Computed values

With r2SCAN+U+rVV10, we obtain for Pb2MnNbO6 (P1) a calculated band gap of 1.15 eV.
Calculations on KLi4BaSb3 (P4/mmm) with r2SCAN+rVV10 yield a calculated band gap of 0.49 eV.
With r2SCAN, we obtain for NaLiAs$_2$S$_4$ (P1, #1) a theoretical density of 2.92 g/cm3, an energy above the convex hull of competing phases of 6 meV/atom and an atomization energy per atom of 3.23 eV/atom.
With PBE, we obtain for Hf2WRe3 (P63/mmc) a V/N of 17.7 A^3/atom.
With r2SCAN, we obtain for Zr$_3$Nb$_2$GaAl$_3$ (P$\bar{3}$m1, #164) a V/N of 18.5 A^3/atom.
With r2SCAN, we obtain for LiFe$_6$Ge$_4$ (R$\bar{3}$m, #166) a magnetic moment of 0.00 Bohr magnetons per atom.
Calculations on Rb$_4$ScCr$_2$F$_{12}$ (I4$_1$md, #109) with HSE06 yield a maximum magnetic moment on an individual atom of 3.14 μ_B, a spontaneous magnetization of 0.00 T and a min(E$_{non}$-FM) − E$_{FM}$ of -5 meV per magnetic atom.
Calculations on ZrCu$_2$Be$_2$Si (Cmmm, #65) with r2SCAN yield a magnetic moment of 0.00 Bohr magnetons per atom.